Simulation summary

Compound  Space group  Method  Mean electron effective mass [electron masses]
Ag2MnCr2S6  C2/m  r2SCAN  2.10
Ag1 Br1 I2 Rb4  P2/m  r2SCAN+rVV10  0.75
thallium beryllium fluoride TlBe₂F₅  C2/c  r2SCAN  0.74
Na2Rh2NpS6  C2/m  r2SCAN  1.40
BZBP  Pmn2₁  r2SCAN  0.60
BaSr2CrF8  P-1  r2SCAN+U  25.00
O12 P4 Rb1 Sm1  C2/c  r2SCAN  0.52
C14H18Cl2N2O2  P-1  r2SCAN+rVV10  2.90
Br4 Cl2 Pt1 Tl2  C2/m  r2SCAN+rVV10  0.54
Ca3 Ge1 O9 Si2  P1̄  r2SCAN  0.52
CH8N4O4S  P-1  r2SCAN+rVV10  10.00
cesium strontium plutonium oxide Cs₂SrPu₂O₇  I4/mmm  r2SCAN  8.60
radium lanthanum zinc sulfide RaLa₂ZnS₅  I4/mcm  r2SCAN+rVV10  0.57
strontium palladium hydride Sr₂PdH₄  Pnma  r2SCAN  0.79
cesium sodium americium iodide Cs₂NaAmI₆  Fm3̄m  r2SCAN+rVV10  2.50
yttrium silver telluride YAgTe₂  P3m1  r2SCAN+rVV10  0.68
bismuth gallium oxide BiGaO₃  Pnma  r2SCAN  0.83
NaAl2WO6  C2/c  r2SCAN+U  8.30
Cl1 Cs1 Se2 Th1  P2₁/m  r2SCAN+rVV10  1.00
Rb2NaBAs2  C2/m  r2SCAN+rVV10  0.60
C₂₈H₂₂Ag₂Cl₂O₈  P1̄  r2SCAN+rVV10  7.60
Fe1 O8 Pb1 Se2  C2/m  r2SCAN+U  0.62
sodium erbium vanadium oxide Na₃ErV₂O₈  P2₁/c  r2SCAN  2.60
zinc germanium diphosphide  P4̄m2  r2SCAN  0.18